DFT results

hafnium trisulfide (space group P2_1/m, monoclinic), +4.5% biaxial strain in the (001) plane, other dimensions held; r²SCAN+rVV10; energy relative to the unstrained structure 38.84 meV atom⁻¹; mean biaxial stress (tension positive) 6.258 GPa